First-principles data

crystal & symmetry & functional & remark & result \\
\hline
CaCdO$_{2}$ & R$\bar{3}$m, rhombohedral & HSE06 & - & volume 13 Å³/atom \\
SrCa(O$_{2}$)$_{2}$ & R$\bar{3}$, rhombohedral & r2SCAN & - & volume 14 Å³/atom \\
Mo$_{2}$B$_{9}$P$_{13}$ & R3m, rhombohedral & HSE06 & - & calculated least direct gap 1.13 eV; calculated band gap with spin-orbit coupling 0.56 eV \\
BaPtSb & P-6m2 & r2SCAN+rVV10 & - & mean energy of a set of vacancies 1.77 eV \\
Ag$_{7}$Al$_{7}$TcHF$_{32}$ & P1, triclinic & r2SCAN & the magnetic order is undecided & largest atomic moment 1.17 μB; magnetisation 0.04 T; lead of parallel spins over the best other order 0.0 meV per magnetic atom \\
KSr2Ca2N2ClF2 & R3m & HSE06 & - & calculated least direct gap 2.67 eV; calculated band gap with spin-orbit coupling 2.59 eV \\
L12 Mn$_{3}$Ir & - & r2SCAN & - & volume 14 Å³/atom \\
CuSiO$_{3}$(100) & P2/m, monoclinic & r2SCAN+U & - & surface energy 0.1 J/m2 \\